Computed values

w-AlN, vacant nitrogen site, charge -2, spin 1/2, about Cs symmetry, nucleus: N with 4 Al at 1.87 to 2.02 Å, 2.02 Å from the atom with the most spin, mean of 2 alike by r2SCAN on HSE06 geometries (remark: the sign means little, as η is near 1) => ¹⁴N quadrupole coupling constant e²qQ/h -0.40 MHz
Ru_3 cluster on the clean m-HfO2(-111) surface, putative global minimum, unreacted with the surface by r2SCAN+rVV10 (remark: this method missed its lab check) => formation energy per atom relative to the bulk metal 2.95 eV, cohesive energy per atom of the adsorbed cluster, including its bonding to the surface, vs. free atoms (positive = bound) 3.72 eV
isolated system of one neutral scandium atom and one neutral bromine atom, energetically lowest electronic state obtained by scalar-relativistic r2SCAN => ε_HOMO(R = 1.2 Å) -2.89 eV, ε_HOMO(R = 1.3 Å) -3.31 eV, ε_HOMO(R = 1.4 Å) -3.74 eV, ε_HOMO(R = 1.5 Å) -3.67 eV, ε_HOMO(R = 1.6 Å) -3.67 eV, ε_HOMO(R = 1.8 Å) -3.78 eV
gas-phase reaction [GaMeCl2]2 → 2 GaMeCl2 by a collision-limit estimate on PBE0-D3(BJ) (remark: not checked against measurements) => log10(k∞,max/s⁻¹) at 200 °C 8.0, log10(k∞,max/s⁻¹) at 300 °C 9.9, log10(k∞,max/s⁻¹) at 400 °C 11.3
isolated system of one neutral potassium atom and one neutral silver atom, lowest-lying state found, rV(r)/(Z_1Z_2) in atomic units by scalar-relativistic r2SCAN (remark: not checked against measurements) => Coulomb screening factor for atoms 2 Å apart 0.000191, Coulomb screening factor for atoms 2.2 Å apart -3.6e-05, Coulomb screening factor for atoms 2.4 Å apart -0.000181
a-In-Ga-O (cation ratio In:Ga = 3:1), O atom (bonded to 3 In at 2.03 to 2.10 Å), undefected host, quenched structure no. 4 by r2SCAN with semicore states (remark: such values missed their lab check; a learned potential made the glass) => electric quadrupole coupling constant C_Q of the O-17 nucleus 5.31 MHz
an antiparallel bilayer of PtS2 sliding from AbC AcB to AbC BaC stacking, under a vertical pressure of 1 GPa, sites lettered from the bottom, anions in capitals by DFT (LDA) (remark: not checked against measurements) => shear domain wall energy (Frenkel-Kontorova model) 1.167 eV/nm, tensile domain wall energy (Frenkel-Kontorova model) 1.941 eV/nm, width of a tensile domain wall in the Frenkel–Kontorova model 3.97 nm
dissociative attachment process e + CoHCl → H⁻ + CoCl in the gas phase by PBE0-D3(BJ)//ωB97X-D3(BJ) (remark: not checked against measurements) => 0 K thermochemical threshold energy 2.07 eV
amorphous Ga-Zn oxide (Ga:Zn = 1:1), O atom (neighbours Ga at 1.86 Å (which has 4 O), Ga at 1.94 Å (3 O), Zn at 1.94 Å (4 O); 3.08 Å from the defect) at an O vacancy (charge 0; the missing O was bonded to 1 Ga and 2 Zn; nearest metals Ga at 1.4 Å, Zn at 1.6 Å, Zn at 2.2 Å, Ga at 3.1 Å and Ga at 3.5 Å) by r2SCAN ΔSCF (remark: not checked against measurements; a learned potential made the glass) => O 1s XPS binding energy shift vs. the mean over O atoms in the defect-free film -0.09 eV
diamond cubic Si (space group Fd-3m), Fe on Si's site, charge +1, spin 3/2, about Cs symmetry, nucleus: Si with 4 Si at 2.32 to 2.36 Å, 3.95 Å from the atom with the most spin, mean of 2 alike by DD-PBE0 on HSE06 geometries (remark: not fully relaxed; may be spin-contaminated; not a gapped ground state in this method; sensitive to the k-mesh) => Voronoi spin population of the atom 0.018 electrons
alpha-Al2O3 (space group R-3c, #167), substitutional zirconium on the aluminum site, global-minimum configuration found for each charge state by DFT-HSE06 (remark: the supercell may bias an open shell's anisotropy; not checked against measurements) => lowest principal value of the force dipole tensor at defect charge q = -1, Fermi level at the top of the valence band (positive when it dilates the crystal) 14.5 eV, elastic dipole tensor, middle principal component, q = -1, EF at VBM, positive if the defect expands the lattice 28.3 eV, largest principal value of the elastic dipole tensor in charge state -1 with the Fermi level at the VBM (positive for lattice expansion) 28.3 eV
Si–N bond cleavage in the silicon nitride cluster model SiF3-NHSiH3 by F⁻ with NH4⁺ in aqueous solution, 3 extra explicit H2O, [preassociated etchant] = 1 M, associative mechanism by r2SCAN-D4/SMD//B3LYP-D4 (remark: this method missed its lab check; the change with temperature is unreliable; ωB97M-V's Si-N barriers are far below those from measured etch rates) => log10(k_Eyring/s⁻¹) per bond at 80 °C with 1 mol/L pre-associated etchant 7.1
one rhodium atom on free-standing graphene with a six-atom hole (one ring) whose 6 rim atoms each carry one fluorine atom, at the energy maximum along the penetration reaction coordinate by r2SCAN+rVV10 => vertical distance from the sheet midplane 1.19 Å, Bader partial charge of rhodium 0.59 e, local magnetic moment on the Rh atom from Hirshfeld partitioning 0.79 μ_B, net spin moment 1 μ_B, r_min(Rh–C) 1.97 Å, r_min(Rh–F) 2.06 Å
AP-stacked bilayer HfS2 along the sliding path from AbC AcB to AbC BaC, 1 GPa out-of-plane compression, bottom-to-top site notation, anions capitalized by rev-vdW-DF2 (remark: not checked against measurements; sensitive to the choice of valence shells) => sliding barrier ΔE 17.25 meV per unit cell, area-normalised energy barrier to interlayer sliding 1.522 meV Å⁻², maximum interfacial shear stress between the sliding layers 367 MPa
gaseous InCl(NH2), name: amidochloroindium by binary-encounter-Bethe (BEB) theory on Hartree-Fock orbitals with an ωB97M-V threshold (remark: not checked against measurements) => maximum total electron ionization cross section σ_max 9.73 Å², electron energy E_max at peak ionization cross section 74 eV
gaseous Hf(NMe2)(OEt), name: (dimethylamido)(ethoxo)hafnium by binary-encounter-Bethe (BEB) theory on Hartree-Fock orbitals with an ωB97M-V threshold (remark: not checked against measurements; Hartree-Fock's electronic state may differ from DFT's) => total electron-impact ionization cross section at 8 eV 1.07 Å², total electron-impact ionization cross section at 10 eV 2.20 Å², total electron-impact ionization cross section at 12 eV 3.29 Å², total electron-impact ionization cross section at 15 eV 5.15 Å², total electron-impact ionization cross section at 20 eV 8.99 Å², total electron-impact ionization cross section at 30 eV 14.5 Å²
bare Ru(0001), C atom (bonded to 3 H and N; one of 8 alike) of intact adsorbed Mo(NMe2)4, coverage 0.99 per nm² by PBEsol ΔSCF on r2SCAN+rVV10 geometries (remark: its lab check passed, but had no case like this) => binding energy of the C 1s photoemission line (zero at the Fermi level, calibrated using one measured line) 285.42 eV
monoclinic Nb6C5, at the r2SCAN equilibrium geometry, lattice constants ordered c < a < b by r2SCAN+SOC => ρ·λ (constant-MFP model, with ρ taken as 3/Tr σ) 16.5 ×10⁻¹⁶ Ω m²
bare silicon (001) wafer surface, 2×1 reconstructed, reaction GeH4(g) → GeH3* + H* (dissociative adsorption; GeH3 goes to the Ge atom and H to the Si atom) at neighbouring atoms of two dimers in one row (bare Si and bare Ge), 2.36 nm² surface cell by r2SCAN+rVV10 (remark: this method missed its lab check on barriers; a state with two lone dangling bonds may have a lower, spin-polarized form) => activation energy with respect to the adsorbed reactant 0.52 eV, apparent activation energy (TS relative to the separated reactants) 0.06 eV, barrier for the reverse reaction 2.01 eV, overall energy barrier (largest rise from any state to a later one) 0.52 eV
gaseous W(OC6H5)Cl4 by ωB97M-V//ωB97X-D3(BJ) => 2S + 1 of the lowest-energy spin state 2
monoclinic ZrO2 (space group P21/c), C on O's site next to interstitial H, charge 0, spin 1/2, on the O site with 3 Zr at a mean 2.09 Å, about C1 symmetry, nucleus: O with 4 Zr at 2.17 to 2.31 Å, 2.91 Å from the atom with the most spin by PBEsol on HSE06 geometries (remark: this charge is never the stable one; the sign means little, as η is near 1) => oxygen-17 quadrupole coupling constant (QCC) -0.79 MHz
aqueous half-reaction [MoO3Cl]⁻ + H2O + e⁻ ⇌ [MoO2Cl(OH)2]²⁻ by ωB97M-V/SMD//B3LYP-D4 with no outer waters and a literature proton hydration energy (remark: this method missed its lab check; the method's mean absolute error on like measurements is 0.49 V) => standard reduction potential E° versus the standard hydrogen electrode -0.70 V
cleavage of Al(C2H5)Cl2* into AlCl2* and C2H5* on γ-TiAl(110) terminated by Al by harmonic transition-state theory on rev-vdW-DF2 (remark: this method missed its lab check on barriers; only an estimate, as no saddle converged) => log10 k_fwd (s⁻¹) at 200 °C 8.3, log10 k_fwd (s⁻¹) at 300 °C 8.9, log10 k_fwd (s⁻¹) at 400 °C 9.4, lg(k_rev/s⁻¹) at 300 °C, site-normalised, unit coverages 11.0, log10 of the reactive sticking coefficient at 300 °C 0.0
amorphous Si3N4 with 4.3 NH2 and 4.3 NH per nm², reaction NH2* + butanal → N=C4H8* + H2O, 1.16 nm² cell by r2SCAN+rVV10 (remark: this method missed its lab check on barriers; its edge-sharing tetrahedra may be unusually reactive; one patch of a glass that a learned potential made; the slab has a lower form) => energy barrier with respect to the adsorbed state 1.51 eV, apparent barrier (transition state vs. separated reactants) 0.80 eV